Calculated properties

Sn in place of Ga at the interface of Au(001) on GaAs(001), 1.56×10¹⁴ per cm²
functional: r2SCAN
remark: a lone dopant may differ; an idealized interface; this method failed its lab check on Si and Ge
shift of the electron barrier (doped less clean): -0.12 eV